Calculated properties

Task: estimate the DFT-r2SCAN result for Sr4LaIn5 [P4/mmm].
Answer: electrons per atom (filled shells, La 5d) 2.2, band centre from the Fermi level (filled shells, La 5d) -1.82 eV, electrons per atom (filled shells, La 4f) 0.1, band centre from the Fermi level (filled shells, La 4f) -0.96 eV, electrons per atom (filled shells, In 5s) 1.5 and band centre from the Fermi level (filled shells, In 5s) -5.21 eV

Task: estimate the DFT-r2SCAN result for Na8SnSi6O18 [R-3m].
Answer: electrons per atom (filled shells, O 2p) 5.2 and band centre from the valence band top (filled shells, O 2p) -2.24 eV